First-principles data

compound  symmetry  measured  method  remark  ΔEf [eV/atom]
TlNa4Cl5  Immm  -  HSE06 hybrid DFT  -  -1.7
LaCuF₆ (lanthanum copper fluoride)  No. 148  -  DFT (PBEsol)  -  -2.7
Y₂Mn₃NiSi₄ (yttrium manganese nickel silicide)  No. 115  -  DFT (PBEsol)  -  -0.7
Ge₆Se₅Te  No. 12  -  r2SCAN meta-GGA  -  -0.1
CaSnS3  Cmcm  -  AM05  doubtful: it includes the strain energy of another functional's geometry  -1.0
TaNb5C6  Amm2  -  optB88-vdW  doubtful: it includes the strain energy of another functional's geometry  -0.3
VSn₂TaO₈ (vanadium tin tantalum oxide)  No. 71  -  HSE06 hybrid DFT  -  -2.3
K₂OsO₂F₄  No. 12  -  DFT (PBEsol)  doubtful: two programs disagree under PBEsol  -2.1
MgWO₄ (magnesium tungsten oxide)  No. 88  MgWO4 (P2/c): formation enthalpy -1516 kJ/mol (298 K)  HSE06 hybrid DFT  -  -2.3
Au-In-Ag compound Au₆In₂Ag  No. 12  -  SG4  doubtful: it includes the strain energy of another functional's geometry  -0.1
YSc₂Te₃ (yttrium scandium telluride)  No. 164  -  DFT-LDA  doubtful: it includes the strain energy of another functional's geometry  -1.2
Y-Sn compound Y₂Sn  No. 129  -  PET-MAD-S 1.6 (machine-learned potential)  -  -0.7
Hf₂FeIr₂NiAl₂  No. 115  -  DFT-LDA  doubtful: it includes the strain energy of another functional's geometry  -0.8
CrV₃C₂N₂  No. 187  -  DFT-LDA  doubtful: it includes the strain energy of another functional's geometry  -0.7
Pd₆InGe (palladium indium germanide)  No. 69  -  WC  doubtful: it includes the strain energy of another functional's geometry  -0.3
PbMoSe₃Te  No. 6  -  r²SCAN+rVV10  doubtful: it includes the strain energy of another functional's geometry  -0.2
Ti₂Ni₃Si₄ (titanium nickel silicide)  No. 164  -  SCAN  doubtful: it includes the strain energy of another functional's geometry  -0.4
zincblende SiSn  -  -  r²SCAN+SOC  -  0.2
MgY₂SnO₆ (magnesium yttrium tin oxide)  No. 187  -  r2SCAN meta-GGA  -  -3.0
C₁₂H₁₀O₂  No. 14  -  r²SCAN+D3(BJ)  -  0.0
Pt₃CoGe₄ (platinum cobalt germanide)  No. 6  -  DFT (PBEsol)  -  -0.5
Sb3Te2S2  C2/m  -  r2SCAN meta-GGA  doubtful: it includes the strain energy of another functional's geometry  0.0
B₁₃O₂  No. 166  -  RPA@r²SCAN  -  -0.1
Mg-Ir-Pt-Al compound Mg₄IrPtAl₂  No. 187  -  DFT (PBEsol)  -  -0.6